DFT results

When Ni2ZnSe3 (space group P-3m1) is calculated with r2SCAN, the absorption cross section per particle volume (C_abs/V) for a small sphere immersed in water, 400 to 700 nm is 17 μm²/μm³ and the absorption cross section per particle volume (C_abs/V) for a small sphere immersed in water, 700 to 1350 nm is 4.9 μm²/μm³.

When InSr (space group Cmcm) is calculated with r2SCAN, the absorption cross section per particle volume (C_abs/V) for a small sphere immersed in water, 400 to 700 nm is 31 μm²/μm³ and the absorption cross section per particle volume (C_abs/V) for a small sphere immersed in water, 700 to 1350 nm is 5.9 μm²/μm³.

When Ga3Rh2NiTi3 (space group P-62m) is calculated with r2SCAN, the absorption cross section per particle volume (C_abs/V) for a small sphere immersed in water, 400 to 700 nm is 10 μm²/μm³ and the absorption cross section per particle volume (C_abs/V) for a small sphere immersed in water, 700 to 1350 nm is 3.2 μm²/μm³.

When SrMg4Ge2 (space group P42/mnm) is calculated with r2SCAN, the absorption cross section per particle volume (C_abs/V) for a small sphere immersed in water, 400 to 700 nm is 13 μm²/μm³ and the absorption cross section per particle volume (C_abs/V) for a small sphere immersed in water, 700 to 1350 nm is 4.1 μm²/μm³.

We ran r2SCAN on IrRu3Y2Ge4 (space group P-4m2) and found that its absorption cross section per particle volume (C_abs/V) for a small sphere immersed in water, 400 to 700 nm is 17 μm²/μm³ and its absorption cross section per particle volume (C_abs/V) for a small sphere immersed in water, 700 to 1350 nm is 7.8 μm²/μm³.

We ran r2SCAN on Sc4AsP2S (space group P2/m) and found that its absorption cross section per particle volume (C_abs/V) for a small sphere immersed in water, 400 to 700 nm is 12 μm²/μm³ and its absorption cross section per particle volume (C_abs/V) for a small sphere immersed in water, 700 to 1350 nm is 9.4 μm²/μm³.

We ran r2SCAN+rVV10 on AuAg2AsTe4 (space group P2/m) and found that its absorption cross section per particle volume (C_abs/V) for a small sphere immersed in water, 400 to 700 nm is 12 μm²/μm³ and its absorption cross section per particle volume (C_abs/V) for a small sphere immersed in water, 700 to 1350 nm is 2.6 μm²/μm³.

When Ni2EuSi2N (space group I4/mmm) is calculated with r2SCAN, the absorption cross section per particle volume (C_abs/V) for a small sphere immersed in water, 400 to 700 nm is 25 μm²/μm³ and the absorption cross section per particle volume (C_abs/V) for a small sphere immersed in water, 700 to 1350 nm is 8.4 μm²/μm³.

We ran r2SCAN on CuIrCa3 (space group Pmmn) and found that its absorption cross section per particle volume (C_abs/V) for a small sphere immersed in water, 400 to 700 nm is 23 μm²/μm³ and its absorption cross section per particle volume (C_abs/V) for a small sphere immersed in water, 700 to 1350 nm is 7.4 μm²/μm³.

When Ru2Ca2Si2C (space group C2/m) is calculated with r2SCAN, the absorption cross section per particle volume (C_abs/V) for a small sphere immersed in water, 400 to 700 nm is 15 μm²/μm³ and the absorption cross section per particle volume (C_abs/V) for a small sphere immersed in water, 700 to 1350 nm is 6.8 μm²/μm³.

We ran r2SCAN on AlRu3Si2 (space group P4/mmm) and found that its absorption cross section per particle volume (C_abs/V) for a small sphere immersed in water, 400 to 700 nm is 9.8 μm²/μm³ and its absorption cross section per particle volume (C_abs/V) for a small sphere immersed in water, 700 to 1350 nm is 15 μm²/μm³.

When BaMg4Au2 (space group P42/mnm) is calculated with r2SCAN, the absorption cross section per particle volume (C_abs/V) for a small sphere immersed in water, 400 to 700 nm is 18 μm²/μm³ and the absorption cross section per particle volume (C_abs/V) for a small sphere immersed in water, 700 to 1350 nm is 3.9 μm²/μm³.

We ran r2SCAN on ZrRuPdIn (space group F-43m) and found that its absorption cross section per particle volume (C_abs/V) for a small sphere immersed in water, 400 to 700 nm is 13 μm²/μm³ and its absorption cross section per particle volume (C_abs/V) for a small sphere immersed in water, 700 to 1350 nm is 6.6 μm²/μm³.

We ran r2SCAN on CuNiCoGe (space group F-43m) and found that its absorption cross section per particle volume (C_abs/V) for a small sphere immersed in water, 400 to 700 nm is 21 μm²/μm³ and its absorption cross section per particle volume (C_abs/V) for a small sphere immersed in water, 700 to 1350 nm is 5.1 μm²/μm³.

We ran r2SCAN on CaCoGa2 (space group R-3m) and found that its absorption cross section per particle volume (C_abs/V) for a small sphere immersed in water, 400 to 700 nm is 28 μm²/μm³ and its absorption cross section per particle volume (C_abs/V) for a small sphere immersed in water, 700 to 1350 nm is 4.5 μm²/μm³.

We ran r2SCAN on Zn4Ag (space group Immm) and found that its absorption cross section per particle volume (C_abs/V) for a small sphere immersed in water, 400 to 700 nm is 8.0 μm²/μm³ and its absorption cross section per particle volume (C_abs/V) for a small sphere immersed in water, 700 to 1350 nm is 1.6 μm²/μm³.